Computed values

N on O's site next to N on O's site in monoclinic HfO2 (P21/c) (on the O site with 3 Hf neighbours at a mean 2.08 Å and the O site with 3 Hf neighbours at a mean 2.08 Å, net spin 0 μB at charge 0 and 1 μB at charge -1, in a metastable form at charge -1) was studied in r²SCAN (remark: it has rearranged away from the named sites; one charge is never the lowest (negative U); the host also self-traps holes; such barriers missed their lab check, and real ones can be far lower), where its E_b,p (classical, CC diagram, q = -1 before capture) equals 2.40 eV.

a near-interface Si dangling bond backbonded to 2 Si + 1 O, SiO2 on Si(001), model 3 (0.7 Å into the Si from interface 2, total charge +1, reaction: Si-H + H in a bond of the channel → bare Si + H2) was studied in HSE06 (remark: one path at one site in one model; the H2 is bound to the site; this method missed its lab check), where its energy barrier from the initial state to the transition state equals 1.10 eV, its reverse barrier equals 0.73 eV and its reaction energy equals 0.38 eV.

Within DD-PBE0 on r²SCAN+rVV10 geometries, perovskite-type BaTiO3 in which strontium replaces 1 of the barium atoms and hafnium replaces 1 of the titanium atoms in 8 formula units (one quasirandom arrangement, vanishing stress tensor, sp. gr. R3m) (remark: not checked against measurements) is found to have a computed VBM–CBM gap of 4.02 eV.

Mo solute in cubic AlOs (Pm-3m) (chemical potentials bounded by the elemental phases or spontaneous vacancy formation, competing compounds not considered) was studied in RPBE on r²SCAN geometries (remark: the same calculation in r2SCAN missed its lab check), where its Q (V_Al mechanism, equilibrium, Os-rich, from the most stable site) equals 6.61 eV and its equilibrium E_a for Al-vacancy-assisted diffusion from the ground-state site, Al-rich equals 7.75 eV.

A substitutional Ni impurity at the Al site in luzonite Ga0.75Al0.25As (P-43m) (chemically ordered alloy) was studied in r²SCAN with HSE06 band edges (remark: this method missed its lab check), where its highest stable charge state equals 0.00 e.

Within LAK on r²SCAN geometries, an O atom (bonded to 2 Ga; 3.70 Å from the defect) at an O vacancy with one H 2.7 Å away (charge -1; as H on metal; the missing O was bonded to 1 In, 1 Ga and 1 Zn; the metals nearest to the vacant site are In at 1.3 Å, Ga at 1.6 Å, Zn at 2.7 Å, In at 3.1 Å and Ga at 3.4 Å) in a-InGaZnO4 cooled at a rate of 270 × 10¹² K/s (remark: such values missed their lab check; a learned potential made the glass; metals trap two of the electrons, and in HSE06 such forms are almost never as stable as charge +1) is found to have a ¹⁷O quadrupole coupling C_Q (eQV_zz/h) of -5.05 MHz.

A substitutional S impurity at the N site in 2H-AlN (net magnetization 0 μB (q = +1), 1 μB (q = 0)) was studied in HSE06 (remark: such values missed their lab check), where its reorganisation energy λ for q = +1, starting at the q = 0 equilibrium geometry equals 1.40 eV, its S (q = +1, from the q = 0 geometry) equals 24, its effective phonon energy at charge +1, +1/0 configuration coordinate equals 53 meV, its effective phonon energy at charge 0, +1/0 configuration coordinate equals 54 meV and its emission FWHM at 0 K for hole capture in charge state 0 equals 0.70 eV.

An O atom (bonded to 2 In, 1 Ga and 1 Zn; 3.61 Å from the defect) at interstitial H (charge -1; as a hydroxyl; nearest metals Zn at 2.4 Å, Ga at 2.6 Å, In at 2.7 Å, In at 2.8 Å and Ga at 3.0 Å) in amorphous phase of In-Ga-Zn-O with 2:3:1 cation stoichiometry was studied in r²SCAN (remark: not checked against measurements; a learned potential made the glass; it may ionize in a larger cell; metals trap two of the electrons, and in HSE06 such forms are almost never as stable as charge +1; without the cell's charged background, about 0.2 eV higher per unit of positive charge; with the core hole its sign may differ), where its O 1s binding energy shift in the initial-state approximation, relative to the O mean in the pristine film equals 0.58 eV and its O 1s binding energy shift in the initial-state approximation, relative to the same atom without the defect equals 0.02 eV.

F diffusion along the symmetric tilt grain boundary of hcp Ru with boundary plane (11-24) and tilt axis [1-100] was studied in r²SCAN (remark: this method missed its lab check), where its ΔE_seg (reference: most stable solute site in bulk Ru, negative = segregation favored) equals -1.87 eV.

H interstitial in amorphous In-Sn-Zn-O (In:Sn:Zn = 3:1:2) (E_F − E_CBM = 0, Δμ = 0 with respect to ½H2) was studied in r²SCAN (remark: a learned potential made the glass; not checked against measurements), where its standard deviation across samples of the minimum formation energy over all sites, charge +1 equals 0.12 eV and its standard deviation of the per-sample minimum formation energy over sites for q = -1 (non-hydride configurations excluded at q = -1) equals 0.08 eV.

Within BEEF-vdW on rescaled rev-vdW-DF2 geometries, Cu in place of one Ti atom 4.2 Å below the TiN(100) surface (remark: the same calculation in rev-vdW-DF2 missed its lab check on pure metals) is found to have a formation energy of substitutional Cu on the Ti site (referenced to the elemental solids) of 4.52 eV.

one Se atom on free-standing monolayer h-BN with a four-atom hole (one N and its three neighbours) was studied in HSE06-D3(BJ) on r²SCAN+rVV10 geometries (remark: r2SCAN+rVV10 missed the one such barrier measured; bonds of the sheet break open; the top is no saddle, but the path's highest minimum; only between two bound sites, not for getting free; leaving the opening costs more; partly strain, at r2SCAN+rVV10's lattice constant), where its barrier height for translocation through the sheet starting from where it lands equals 0.00 eV.

Si_Ni substitutional defect in amorphous Ni60Nb40 (sample mean, one value per site) was studied in RPBE on r²SCAN geometries (remark: not checked against measurements; a learned potential made the glass; only 2 sites gave a value; sites were chosen for an easy hop of the host's atom), where its solute–vacancy binding energy for an adjacent Ni vacancy (positive = attraction) equals 0.02 eV and its vacancy exchange barrier with a neighboring Ni vacancy equals 0.18 eV.

Within PBEsol (partly with r²SCAN force constants) + T-matrix, Ga on B's site in cubic BAs (F-43m) (neutral) (remark: not checked against measurements) is found to have a lowest resonance frequency of phonon scattering from scattering phase shifts, sharp and broad resonances alike of 3.5 THz.

ferroelectric orthorhombic (Pca2_1) HfO2(001) sandwiched between short-circuited Co-terminated CoSi2(001) electrodes (8-cation-plane slab, CoSi2 in the fluorite structure epitaxially strained to the slab, atomically abrupt contacts, no domain walls, zero of polarization at cubic fluorite) was studied in HSE06 band edges on the r²SCAN+rVV10 line-up (remark: this method missed its lab check; the electrode is strained by up to 5.6%), where its hole Schottky barrier height with polarization pointing toward the interface equals 2.36 eV.

Within DD-RSH-CAM, the Co interstitial in ceria (CeO2) (Fm-3m) (remark: a lower state may be missing; this method missed its lab check on levels) is found to have an emission FWHM at 300 K for hole capture in charge state +1 of 0.58 eV.